formula & space group & functional & remark & heat of formation [eV atom⁻¹] \\
\hline
HgZn$_{2}$PBi & P4mm & DFT-PBE & doubtful: it includes the strain energy of another functional's geometry & 0.10 \\
ordered Sn$_{0.4}$Ge$_{0.2}$Si$_{0.4}$ & R3m & DFT-r2SCAN & - & 0.14 \\
SrZn$_{2}$Ge$_{2}$ & I4/mmm & DFT-PBEsol & - & -0.39 \\
Na4AgInH8 & Cmmm & DFT-PBE & - & 0.13 \\